Calculated properties

As substituted for one Mo atom 0.1 Å beneath the Mo/Si-terminated tetragonal MoSi2(110) surface (arsenic relaxes away from the ideal site) was studied in r2SCAN+rVV10 on rescaled rev-vdW-DF2 geometries (remark: the same calculation in rev-vdW-DF2 missed its lab check on pure metals; metastable, as the impurity lies lower away from the site), where its substitution energy of As for Mo (As referenced to gas-phase AsH3 minus 3/2 H2, Mo to solid Mo) equals 0.60 eV and its energy of segregation from the corresponding site 4.6 Å deep to this site (negative if favorable) equals -4.48 eV.
Within r2SCAN+rVV10 on rescaled rev-vdW-DF2 geometries, one Pd atom filling a single Sc vacancy 2.6 Å beneath the Al/Sc-terminated (111) facet of Al3Sc (remark: the same calculation in rev-vdW-DF2 missed its lab check on pure metals) is found to have an E_sub (Pd replacing Sc, solid Pd and Sc as references) of 0.85 eV and an energy of segregation from the corresponding site 4.9 Å deep to this site (negative if favorable) of -0.58 eV.
F substituting for one Mo atom in the first layer of the Mo(110) surface (fluorine relaxes away from the ideal site) was studied in r2SCAN+rVV10 on rescaled rev-vdW-DF2 geometries (remark: the same calculation in rev-vdW-DF2 missed its lab check on pure metals; metastable, as the impurity lies lower away from the site), where its substitution energy ΔE_sub (F source: HF gas minus 0.5 H2, Mo sink: solid Mo) equals -0.21 eV and its energy of segregation from the corresponding site 4.4 Å deep to this site (negative if favorable) equals -3.98 eV.
Within BEEF-vdW on rescaled rev-vdW-DF2 geometries, Al in place of one Ni atom 2.1 Å below the Al/Ni-terminated NiAl(110) surface (remark: the same calculation in rev-vdW-DF2 missed its lab check on pure metals) is found to have a substitution energy ΔE_sub (Al source: solid Al, Ni sink: bulk ferromagnetic Ni) of 1.27 eV and an energy of segregation from the corresponding site 4.2 Å deep to this site (negative if favorable) of -0.39 eV.
Al_Ta in Al3Ta(110) (Al termination, depth 1.3 Å) was studied in BEEF-vdW on rescaled rev-vdW-DF2 geometries (remark: the same calculation in rev-vdW-DF2 missed its lab check on pure metals), where its E_sub (Al replacing Ta, solid Al and Ta as references) equals 1.45 eV and its energy of segregation from the corresponding site 4.0 Å deep to this site (negative if favorable) equals -0.53 eV.
Within PBEsol on r2SCAN geometries, substitutional tungsten on an ruthenium site in a-Ru72B28 (averaged over the different sites) (remark: not checked against measurements; a learned potential made the glass) is found to have a substitutional formation energy referenced to bulk W and bulk Ru of -0.24 eV.
Within RPBE on rescaled rev-vdW-DF2 geometries, As in place of one Al atom in the top plane of the Al(111) surface (remark: the same calculation in rev-vdW-DF2 missed its lab check on pure metals) is found to have a substitution energy of As for Al (As referenced to gas-phase AsH3 minus 3/2 H2, Al to solid Al) of -0.37 eV and an energy of segregation from the corresponding site 4.7 Å deep to this site (negative if favorable) of -0.52 eV.
Within RPBE on rescaled rev-vdW-DF2 geometries, Pt in place of one Ni atom 3.8 Å below the Si-terminated NiSi2(111) surface (remark: the same calculation in rev-vdW-DF2 missed its lab check on pure metals) is found to have a substitution energy ΔE_sub (Pt source: solid Pt, Ni sink: bulk ferromagnetic Ni) of -0.13 eV.
the I_Zr defect 4.6 Å beneath the Si-terminated (021) surface of ZrSi2 (axes c < a < b, I relaxes off the site) was studied in rev-vdW-DF2 (remark: this method missed its lab check on pure metals; a host atom moved far off its site), where its substitution energy ΔE_sub (I source: HI gas minus 0.5 H2, Zr sink: solid Zr) equals 5.40 eV.
substitutional W at a lattice site 0.8 Å below the stepped Ru(10-15) surface was studied in rev-vdW-DF2 (remark: this method missed its lab check on pure metals), where its E_sub (W replacing Ru, solid W and Ru as references) equals -0.29 eV and its energy of segregation from the corresponding site 3.9 Å deep to this site (negative if favorable) equals 0.06 eV.
Within r2SCAN+rVV10 on rescaled rev-vdW-DF2 geometries, the As_Ru defect 4.3 Å beneath the Al-terminated (100) surface of RuAl (remark: the same calculation in rev-vdW-DF2 missed its lab check on pure metals) is found to have a substitution energy of As for Ru (As referenced to gas-phase AsH3 minus 3/2 H2, Ru to solid Ru) of 0.53 eV.
Within RPBE on r2SCAN geometries, W on Nb's site in amorphous Ni60Nb40 (mean over sites) (remark: not checked against measurements; a learned potential made the glass; only 2 sites gave a value) is found to have a substitutional formation energy referenced to bulk W and bulk Nb of 0.63 eV.